Computed values

formula	case	theory	remark	Al 2p3/2 chemical shift referenced to the substrate's own Al 2p3/2 line [eV]
clean α-Al₂O₃(0001) surface	surface Al atom (bonded to H and 3 O; 0.5 Å above the adsorbate-free surface's top heavy atom) beside the adsorbed product of the step SiH3* → SiH2* + H* (earlier: SiH3(NiPr2) dissociates at its bond to NiPr2), areal coverage of 0.73 per square nanometer	PBEsol ΔSCF on r2SCAN+rVV10 geometries	its lab check passed, but had no case like this; the product may have lower forms	-1.12